Simulation summary

## rhombohedral Ti2NbCo6Ni3 (R3m, No. 160), -0.5% biaxial strain in the (11-20) plane
DFT-PBEsol results
N(E) within ~0.4 eV of E_F: 1.112 states/eV per atom
strain energy E_s: 0.759 meV per atom
half-trace of the in-plane stress tensor (compression negative): -2.234 GPa

## orthorhombic BaPb3O4 (Cmmm, No. 65)
DFT-PBEsol results
average volume per atom: 18.2 Å3/atom

## Zr3TiS8 (R-3m), at 1 GPa
rev-vdW-DF2 results
average volume per atom: 21.5 Å3/atom

## Gd2AgPtAl8Ge4 (C2/m)
DFT-PBEsol results
formation energy per atom: -0.50 eV per atom

## hexagonal RbPbP (P63mc, No. 186)
evGW0@PBEsol results
calculated minimum vertical band gap: 0.841 eV

## hexagonal CHF3 (P63, No. 173), at 3 GPa
DFT (LDA) results
electron effective mass: 3.60 m₀

## tetragonal LuCo2As2 (I4/mmm, No. 139)
DFT-PBEsol results
ν (Hill average): 0.301
polycrystalline longitudinal elastic wave velocity v_l: 4.824 km s⁻¹
transverse wave speed c_T in a polycrystalline solid: 2.572 km s⁻¹
Debye temperature (elastic): 348.0 K

## AlB2-type NbB2 (P6/mmm), +6.75% shear strain between [1-100] and [11-20]
optB88-vdW results
N(E) within ~0.2 eV of E_F: 0.364 states/eV per atom
average band velocity magnitude at E_F: 7.701 10⁵ m/s
strain energy E_s: 30.43 meV per atom
shear component of the stress tensor: 15.14 GPa

## Pu2Co (P-62m)
SOGGA results
N(E) within ~0.2 eV of E_F: 3.395 states/eV per atom
DOS spin polarization near E_F: 69.89 %
largest single-site spin moment (m_max): 5.128 μ_B

## trigonal GaBP2 (P3m1, No. 156), +1.6% biaxial strain in the (11-20) plane
DFT (LDA) results
average volume per atom: 15.9 Å3/atom

## trigonal Rb2NaCoH6 (P-3m1, No. 164)
DFT-PBEsol results
median energy of optical excitations: 5.806 eV

## C6HI2N3O6 (C2), at 1.5 GPa
DFT-r2SCAN results
electron effective mass: 3.21 m₀